1. wurtzite AlN (P63mc), O on N's site next to Ti on Al's site, charge -1, C1 symmetry, atom: the defect's O, with 3 Al and 1 Ti as neighbours: RPBE at r2SCAN's lattice single-atom (Einstein) wavenumber (stiffest axis, with all other atoms held) 605 cm-1
2. Rh(111) surface carrying 4.0 adsorbed iodine atoms per nm², with no termination before adsorption, reaction 1/2 I2(g) → I(surface), 0.75 nm^2 surface supercell: rev-vdW-DF2//r2SCAN+rVV10 (remark: r2SCAN+rVV10 missed its lab check; r2SCAN+rVV10's magnetism here may be an artefact) mean reaction energy (from zero up to this coverage) -2.20 eV, mean reaction energy (from 1.3 per nm² up to this coverage) -2.17 eV